DFT results

In-Ga-Zn oxide (amorphous, 2:3:1 metal atomic ratio), O atom (bonded to 1 In and 3 Ga at 1.86 to 2.31 Å), undefected host, quenched structure no. 8; LAK on r2SCAN geometries (remark: such values missed their lab check; a learned potential made the glass); quadrupole coupling C_Q of ¹⁷O 3.11 MHz
In-Ga-Zn oxide (amorphous, 1:4:1 metal atomic ratio), Ga atom (bonded to 4 O; 3.72 Å from the defect) at an O vacancy holding one H (charge +1; as H on metal; the missing O was bonded to 1 In, 1 Ga and 1 Zn; nearest metals Ga at 1.9 Å, In at 2.2 Å, Zn at 2.2 Å, Ga at 3.4 Å and Ga at 3.6 Å); r2SCAN (remark: such values missed their lab check; a learned potential made the glass); quadrupole coupling C_Q of ⁷¹Ga 12.3 MHz; field-gradient asymmetry η 0.65
wurtzite AlN [P6_3mc, hexagonal], vacancy on the N sublattice complexed with Hf replacing Al (V_N–Hf_Al), charge 0, spin 1, about Cs symmetry, nucleus: Al with 4 N at 1.87 to 1.90 Å, 5.31 Å from the atom with the most spin, mean of 2 alike; r2SCAN on HSE06 geometries; quadrupole coupling eQVzz/h of ²⁷Al 1.88 MHz; net spin on the atom (in its Voronoi cell) 0.009 electrons
Au at the Σ19 symmetric tilt grain boundary of bcc Mo with boundary plane (116) and tilt axis [1-10], solute concentration at the boundary of 1 atom/0.61 nm²; PBEsol (remark: only its sign in r2SCAN was checked against measurements); Rice-Wang change in the work of separation per solute atom (negative if embrittling) (solute left where the cleavage finds it) -0.67 eV
In-Ga-Zn oxide (amorphous, 1:1:2 metal atomic ratio), O atom (bonded to 1 Ga and 2 Zn; 2.87 Å from the defect) at an O vacancy (charge +2; the missing O was bonded to 1 Ga and 3 Zn; nearest metals Zn at 1.7 Å, Zn at 2.4 Å, Ga at 2.4 Å, Zn at 3.0 Å and Ga at 3.3 Å); r2SCAN (remark: not checked against measurements; a learned potential made the glass; includes a lasting rearrangement of the glass; without the cell's charged background, about 0.2 eV higher per unit of positive charge; with the core hole its sign may differ); initial-state O 1s binding-energy shift (relative to its element's mean in the defect-free film) -0.13 eV; initial-state O 1s binding-energy shift (relative to the same atom without the defect) 0.16 eV
the reaction SiH2OCH(CH3)2* → SiHOCH(CH3)2* + H* on Si/Ti-terminated Ti5Si3(0001); RPBE//rev-vdW-DF2 (remark: not checked against measurements; the program warned about an electronic state); reaction energy (each species adsorbed separately) -0.67 eV
rearranged configuration of a-Si3N4 with surface NH2 and NH after HCl adsorption at 1.7 molecules/nm², 1.16 nm² surface cell; r2SCAN+rVV10 (remark: a rebuilt layer, which a real surface needn't reach; one patch of a glass that a learned potential made; the starting surface has a lower form); mean Bader charge before the modification (surface N bonded to 1 H of the added atoms) -1.98 e; mean Bader charge after the modification (surface N bonded to 1 H of the added atoms) -1.57 e
gas-phase adduct of Rh(NH2)F5 with NH3 preceding protonolysis to Rh(NH2)2F4 and HF, doublet state; r2SCAN-D4//ωB97X-D3(BJ) (remark: not checked against measurements; spin-contaminated); enthalpy at 298 K relative to the separated reactants -105.2 kJ/mol